Sn2Ba3O7 (Cmmm), sulfur atom occupying an oxygen lattice site (site 4 of 4), on 1 of 14 sublattice sites
functional: r²SCAN+D3(BJ)
substitution energy: 1.26 eV

Ge7S2SeTe4 (Cm), antimony atom occupying a tellurium lattice site (site 4 of 4), on 1 of 12 sublattice sites
functional: r2SCAN meta-GGA
remark: doubtful: it relaxed to a cell whose proportions differ from the given one's by over 8%
substitution energy: 1.13 eV

Ga2Ni4YLa (P-6m2), cobalt atom occupying a nickel lattice site (next to 3 Ga, 1 La, 3 Ni and 3 Y), on 1 of 16 sublattice sites
functional: SevenNet-0 (machine-learned potential)
substitution energy: 0.46 eV

TaBiBa2O6 (R-3), zirconium atom occupying a bismuth lattice site, on 1 of 4 sublattice sites
functional: HSE06 hybrid DFT
remark: doubtful: it includes the strain energy of another functional's geometry
substitution energy: -5.00 eV

kesterite SnZnCu2S4, gold atom occupying a tin lattice site, on 1 of 4 sublattice sites
functional: DFT (PBEsol)
remark: doubtful
substitution energy: 1.83 eV

fergusonite NbYO4 (C2/c), cadmium atom occupying a niobium lattice site, on 1 of 4 sublattice sites
functional: r²SCAN+rVV10
substitution energy: 11.96 eV

chalcopyrite AgAlS2 (I-42d), Te substituting for Al, 1 in 10
functional: HSE06 hybrid DFT
substitution energy: 5.20 eV

LaAuZn2In (I-4m2), Mg substituting for In, 1 in 5
functional: HSE06 hybrid DFT
substitution energy: 0.37 eV

γ-Ni2SiO4, cadmium atom occupying a nickel lattice site, on 1 of 8 sublattice sites
functional: r²SCAN-L
remark: doubtful: it includes the strain energy of another functional's geometry
substitution energy: 0.36 eV

TaBi3O7 (C2221), molybdenum atom occupying a tantalum lattice site, on 1 of 4 sublattice sites
functional: r²SCAN+D3(BJ)
remark: doubtful: it includes the strain energy of another functional's geometry
substitution energy: 3.94 eV

TaZrK2O6 (Fm-3m), hafnium atom occupying a zirconium lattice site, on 1 of 4 sublattice sites
functional: DFT (PBEsol)
substitution energy: -0.20 eV

InScYN3 (C2), titanium atom occupying an indium lattice site (site 1 of 2), on 1 of 6 sublattice sites
functional: r2SCAN meta-GGA
substitution energy: -3.04 eV